Calculated properties

Compound; Theory; Remark; Base-10 logarithm of the desorption rate constant in s⁻¹ at 200 °C; Base-10 logarithm of the desorption rate constant in s⁻¹ at 300 °C; Base-10 logarithm of the desorption rate constant in s⁻¹ at 400 °C
adsorbed Al(CH3)3 on the Al-terminated ZrAl3(110) slab in the D0₂₃ structure; detailed balance with unit sticking on optB88-vdW//rev-vdW-DF2; "the same calculation in rev-vdW-DF2 missed its lab check on binding energies; some starts fell apart, so it may be short-lived"; 6.4; 8.4; 9.8